Calculated properties

rhombohedral LaGaO3 | LDA | computed smallest valence-to-conduction band gap at the same k-point: 3.375 eV; vs experiment: LaGaO3 (orthorhombic perovskite, Pnma): band gap = 4.4 eV
zinc-blende GaAs (F-43m) | HSE06@PBE | computed smallest valence-to-conduction band gap at the same k-point: 1.264 eV; vs experiment: band gap = 1.43 eV (bulk)
Sc2GaAlO6 (Cm) | PBEsol | computed smallest valence-to-conduction band gap at the same k-point: 3.878 eV
In6Te (R-3m) | PBEsol (remark: doubtful: the gap is so narrow that the bands may be crossed or inverted) | computed smallest valence-to-conduction band gap at the same k-point: 0.254 eV